According to r2SCAN meta-GGA, Ti10FeSb5 (C2, No. 5) has a DOS near EF (about ±0.4 eV) of 0.859 states/eV per atom, a degree of spin polarisation around EF of 3.05 % and a largest atomic spin magnetic moment of 2.504 μB.

At the r2SCAN+SOC level, a neutral hafnium vacancy (VHf) in HfWN (P3m1, No. 156) (27-atom supercell) shows a DOS near EF (about ±0.4 eV) of 0.404 states/eV per atom.

According to r2SCAN meta-GGA, gallium on the aluminum site (GaAl) (site 4 of 4) in WMoCuAl9 (P312, No. 149) (substitution level 1/27) has a DOS near EF (about ±0.4 eV) of 0.455 states/eV per atom.

At the r2SCAN meta-GGA level, Ba2AgZn3Sn4 (P-4m2, No. 115) shows a DOS near EF (about ±0.4 eV) of 0.315 states/eV per atom.